Within TASK, a P atom occupying an O lattice site (site 3 of 3) in silicon(IV) oxide in Ama2 (1 in 24) is found to have a net spin moment of the cell of 1.002 μB and a largest spin moment on one atom of 0.411 μB.

A Br atom occupying an As lattice site in NiAs-type aluminium arsenide in P63/mmc (1 in 24) was studied in PET-MAD-S 1.6 (machine-learned potential), where its substitution energy equals -0.65 eV.